Simulation summary

hydroxylated m-HfO2(-111) with terminal and bridging OH coverages of 2.3 and 2.3 nm⁻², surface O atom (bonded to 2 H and Hf; donating 2 H bonds to I; 0.1 Å above the adsorbate-free surface's top heavy atom) beside reacted SiI4 (split into I3Si (on Hf and O) and I (on Hf)), adsorption density 0.76 nm⁻²; HSE06 ΔSCF on r2SCAN+rVV10 geometries (remark: its lab check passed, but had no case like this; other products may be lower); O 1s core-level binding energy (CLBE, from the surface's pre-adsorption vacuum level, aligned to one measured peak): 538.44 eV; oxygen 1s core-electron binding energy shift (ΔCEBE) from the same level in the substrate: 3.24 eV